Calculated properties

compound; symmetry; theory; total DOS at the Fermi energy calculated with SOC [per eV per atom]; atomisation energy per atom including spin-orbit effects [eV atom⁻¹]
LaIr2Al10; Cmcm; r²SCAN; 0.32; 4.65